ordered Zr0.5Ti0.5Si (No. 31), (001) biaxial strain, ε = -4.5%; GGA-PBE; longest Si bond length in the first coordination shell: 2.896 Å; strain component in the direction normal to (001): 2.603 %
CoNi3Si8 (No. 65); GGA-PBE; longest Si bond length in the first coordination shell: 2.718 Å
WTi3Si4 (Pmm2), -0.5% biaxial strain in the (010) plane; GGA-PBEsol; longest Si bond length in the first coordination shell: 2.957 Å; strain component in the direction normal to (010): 0.346 %
SnGeSi (No. 25); r²SCAN; longest Si bond length in the first coordination shell: 2.587 Å
PtPdSi2 (No. 31); GGA-PBE; longest Si bond length in the first coordination shell: 2.858 Å
SnGe2SiO8 (No. 65); GGA-PBEsol; longest Si bond length in the first coordination shell: 1.885 Å
SnSi3CGe3 (Cm), -0.75% biaxial strain in the (010) plane; GGA-PBEsol; longest Si bond length in the first coordination shell: 2.567 Å; strain component in the direction normal to (010): 0.660 %
HfTa2ZrSi4 (Pmm2), -2% biaxial strain in the (001) plane; r²SCAN; longest Si bond length in the first coordination shell: 3.127 Å; strain component in the direction normal to (001): 4.224 %
Co3Ni2Si10 (Immm), -2% biaxial strain in the (100) plane; GGA-PBE; longest Si bond length in the first coordination shell: 2.693 Å; strain component in the direction normal to (100): 1.536 %
GeSi2N4 (No. 74), uniaxial [100] strain of +1.2%; GGA-PBEsol; longest Si bond length in the first coordination shell: 1.926 Å; average transverse strain: -0.206 %
YLuSi2O7 (No. 5), (001) biaxial strain, ε = -1.5%; GGA-PBE; longest Si bond length in the first coordination shell: 1.647 Å; strain component in the direction normal to (001): 1.635 %
Si2CO6 (No. 21), P = 2.5 GPa; GGA-PBEsol; longest Si bond length in the first coordination shell: 1.609 Å; relative change in volume ΔV/V_0: -1.531 %
HfNiSi2 (No. 51); GGA-PBE; longest Si bond length in the first coordination shell: 2.769 Å
ordered WGe0.5Si1.5 (No. 65), P = 5 GPa; GGA-PBEsol; longest Si bond length in the first coordination shell: 2.654 Å; relative change in volume ΔV/V_0: -2.133 %
ordered Pt2Ge0.25Si0.75 (No. 10), (001) biaxial strain, ε = +1%; GGA-PBEsol; longest Si bond length in the first coordination shell: 2.501 Å; strain component in the direction normal to (001): -0.993 %
ordered NiSi0.25Ge0.75 (No. 6), uniaxial [010] strain of -1%; GGA-PBEsol; longest Si bond length in the first coordination shell: 2.427 Å; average transverse strain: 0.478 %